Computed values

the gas-phase reaction WCl5 + SiH4 → WHCl4 + SiH3Cl was studied in CCSD(T)//PBE0-D3(BJ) (remark: not checked against measurements; spin-orbit coupling is treated only roughly), where its one-step enthalpic barrier at 298 K, measured from the isolated reactants equals 61.7 kJ mol⁻¹.

the gas-phase reaction Ir(EtCp)(cod) + HF → IrF(cod) + EtCpH (cod: 1,5-cyclooctadiene) was studied in PBE0-D3(BJ) (remark: not checked against measurements; the saddle lies below the separated products; the barrier from the reactants' complex may be much higher), where its one-step enthalpic barrier at 298 K, measured from the isolated reactants equals 95.8 kJ mol⁻¹ and its entropic term ΔS‡ of the one-step barrier at 298 K and 1 bar, measured from separated reactants equals -143 J/(mol K).

the gas-phase reaction AlH(CH3)2 → Al(CH2)(CH3) + H2 was studied in r2SCAN-D4//PBE0-D3(BJ) (remark: the same calculation in ωB97M-V missed its lab check on main-group barriers), where its enthalpy barrier at 298 K for one step equals 270.6 kJ mol⁻¹.

the gas-phase reaction Mo(OMe)5 → MoH(OMe)4 + HCHO was studied in ωB97M(2)//PBE0-D3(BJ) (remark: not checked against measurements; the saddle lies below the separated products), where its one-step enthalpic barrier at 298 K equals 188.6 kJ mol⁻¹.

Within r2SCAN-D4//ωB97X-D3(BJ), the gas-phase silylation Cu(acac)2 + SiH4 → Cu(SiH3)(acac) + Hacac (Hacac: acetylacetone (enol), acac: acetylacetonate) (remark: not checked against measurements) is found to have an enthalpy barrier at 298 K with respect to the free reactants on the doublet potential energy surface of 120.7 kJ mol⁻¹.

Within r2SCAN-D4//ωB97M-V, the gas-phase reaction Ge(OEt)2 → GeH(OEt) + MeCHO (remark: not checked against measurements; the saddle lies below the separated products) is found to have a one-step enthalpic barrier at 298 K of 129.5 kJ mol⁻¹.

Within CCSD(T)//PBE0-D3(BJ), the gas-phase reaction Si(CH3)3(N(CH3)2) → SiH(CH3)3 + CH3NCH2 (remark: the same calculation in ωB97M-V missed its lab check on main-group barriers) is found to have an enthalpy barrier at 298 K for one step of 342.5 kJ mol⁻¹.

Within PW6B95-D3(BJ)//ωB97X-D3(BJ), the gas-phase oxidative addition Rh(acac)(cod) + NH3 → RhH(acac)(NH2)(cod) (acac: acetylacetonate, cod: 1,5-cyclooctadiene) (remark: the same calculation in ωB97M-V missed its lab check on activation energies) is found to have an enthalpy barrier at 298 K with respect to the free reactants on the singlet potential energy surface of 173.6 kJ mol⁻¹.

the gas-phase reaction SnCl4 + NH3 → SnCl3(NH2) + HCl was studied in r2SCAN-D4//PBE0-D3(BJ) (remark: not checked against measurements; the saddle lies below the separated products; the barrier from the reactants' complex may be much higher), where its one-step enthalpic barrier at 298 K, measured from the isolated reactants equals 47.8 kJ mol⁻¹.

the gas-phase protolysis Ir(acac)(CO)2 + N2H4 → Ir(NH2NH)(CO)2 + Hacac (Hacac: acetylacetone (enol), acac: acetylacetonate) was studied in PBE0-D3(BJ)//ωB97X-D3(BJ) (remark: the same calculation in ωB97M-V missed its lab check on activation energies), where its enthalpy barrier at 298 K with respect to the free reactants on the singlet potential energy surface equals 79.2 kJ mol⁻¹.

the gas-phase reaction Hf(CH3O)3Cp + Si(OH)(NH2)3 → Hf(OSi(NH2)3)(CH3O)3 + CpH (second reactant: a molecular model of a silanol on nitride; surface modeled: silicon nitride) was studied in PBE0-D3(BJ)//ωB97X-D3(BJ) (remark: not checked against measurements; another of the model's groups binds in the highest saddle, which may lie too low), where its enthalpy barrier at 298 K with respect to the free reactants on the singlet potential energy surface equals 3.8 kJ mol⁻¹.

Within ωB97M(2)//PBE0-D3(BJ), the gas-phase reaction SnH3Cl → SnH2 + HCl (remark: not checked against measurements) is found to have a one-step enthalpic barrier at 298 K of 210.5 kJ mol⁻¹.

the gas-phase reaction HfCl4 + Si(OOH)(OSiH3)3 → Hf(OOSi(OSiH3)3)Cl3 + HCl (second reactant: a molecular model of a hydroperoxide; surface modeled: silica) was studied in r2SCAN-D4//ωB97X-D3(BJ) (remark: not checked against measurements; the saddle lies below the separated products; another of the model's groups binds in the highest saddle, which may lie too low), where its enthalpy barrier at 298 K with respect to the free reactants on the singlet potential energy surface equals -34.7 kJ mol⁻¹.

Within PBE0-D3(BJ)//ωB97X-D3(BJ), the gas-phase abstraction Ru(PhEt)(chd) + OH → Ru(cyclo[C(CH2CH2)CHCHCHCHCH])(chd) + H2O (PhEt: ethylbenzene, chd: 1,3-cyclohexadiene) (remark: the same calculation in ωB97M-V missed its lab check on activation energies) is found to have an enthalpy barrier at 298 K with respect to the free reactants on the doublet potential energy surface of -20.9 kJ mol⁻¹.

Within CCSD(T)//PBE0-D3(BJ), the gas-phase reaction InMe2(NEt2) → InMe2(NHEt) + C2H4 (remark: not checked against measurements) is found to have a one-step enthalpic barrier at 298 K of 258.6 kJ mol⁻¹.

the gas-phase reaction In(OMe)3 → InH(OMe)2 + HCHO was studied in PBE0-D3(BJ) (remark: not checked against measurements), where its one-step enthalpic barrier at 298 K equals 129.9 kJ mol⁻¹ and its entropy of activation at 298 K and 1 bar (one step) equals -15 J/(mol K).

Within PBE0-D3(BJ), the gas-phase reaction SnH3(NEtMe) → SnH4 + MeN=CHMe (remark: not checked against measurements) is found to have a one-step enthalpic barrier at 298 K of 240.7 kJ mol⁻¹ and an entropy of activation at 298 K and 1 bar (one step) of -7 J/(mol K).

Within PW6B95-D3(BJ)//ωB97X-D3(BJ), the addition WO2Cl2(g) + N2H4(g) → WO(NH2NH)(OH)Cl2(g) (remark: not checked against measurements) is found to have an enthalpy barrier at 298 K with respect to the free reactants on the singlet potential energy surface of 35.0 kJ mol⁻¹.

Within CCSD(T)//PBE0-D3(BJ), the gas-phase reaction Mo(N(CH3)2)4 → MoH(N(CH3)2)3 + CH3NCH2 (remark: the same calculation in ωB97M-V missed its lab check on main-group barriers; the saddle lies below the separated products; the products need a change of spin) is found to have an enthalpy barrier at 298 K for one step of 106.8 kJ mol⁻¹.

the gas-phase reaction ZrCp2Cl2 + HF → ZrCpFCl2 + CpH was studied in r2SCAN-D4//PBE0-D3(BJ) (remark: not checked against measurements; the barrier from the reactants' complex may be much higher), where its one-step enthalpic barrier at 298 K, measured from the isolated reactants equals 61.3 kJ mol⁻¹.

the silyl-transfer reaction NbCl5 + SiH4 → Nb(SiH3)Cl4 + HCl in the gas phase was studied in CCSD(T)//ωB97X-D3(BJ) (remark: not checked against measurements; its basis overbinds saddles with such heavy atoms, so the barrier is probably too low), where its enthalpy barrier at 298 K with respect to the free reactants on the singlet potential energy surface equals 122.1 kJ mol⁻¹.

the gas-phase reaction LaH3 + H2O → LaH2(OH) + H2 was studied in ωB97M(2)//PBE0-D3(BJ) (remark: not checked against measurements; the reactants first form a complex; the barrier from the reactants' complex may be much higher), where its one-step enthalpic barrier at 298 K, measured from the isolated reactants equals -96.4 kJ mol⁻¹.

Within ωB97M-V//ωB97X-D3(BJ), the gas-phase oxidative addition Ir(EtCp) + H2O → IrH(EtCp)(OH) (remark: this method missed its lab check on activation energies; strong spin-orbit coupling is left out) is found to have an enthalpy barrier at 298 K with respect to the free reactants on the singlet potential energy surface of -54.6 kJ mol⁻¹.

Within PW6B95-D3(BJ)//ωB97X-D3(BJ), the ligand-exchange channel leading from Si(CH3)3(N(CH3)2) + SiH2Cl2 to SiCl(CH3)2(N(CH3)2) + SiH2ClCH3 in the gas phase (remark: not checked against measurements) is found to have an enthalpy barrier at 298 K with respect to the free reactants on the singlet potential energy surface of 168.4 kJ mol⁻¹.